First-principles data

Calculations on neutral antisite cobalt on the niobium sublattice in double perovskite Sr2CoNbO6 (space group Fm-3m) (supercell size: 40 atoms) with RS-DDH (remark: doubtful: the moment doesn't fit the electron count, so bands are partly filled on this k-mesh) yield a calculated largest spacing between adjacent energy levels near the Fermi level of 0.566 eV, a calculated electronic gap between occupied and empty levels of 0.000 eV, a total magnetization of the cell of 4.75 Bohr magnetons and a max. atomic spin moment ms of 2.972 Bohr magnetons.